{"compound": "HgCd3S2Se2", "space_group": "No. 156", "method": "GGA-PBEsol", "calculated smallest direct gap [eV]": 0.185}